| compound | functional | remark | result |
|---|---|---|---|
| reaction MoCp(CO)(NO)* → MoCp(NO)* + CO* on Mo(111) | rev-vdW-DF2 | this method missed its lab check; a reactant or product has no intact minimum; further bonds break past the saddle | activation barrier from the adsorbed reactant 0.12 eV |
| dissociation of adsorbed CH$_3$CH$_2$CH$_3$ into adsorbed CH$_3$CH$_2$CH$_2$ and H on Ir(111) | rev-vdW-DF2 | this method missed its lab check | activation barrier from the adsorbed reactant 0.60 eV; energy of the transition state relative to the gas-phase reactant 0.18 eV |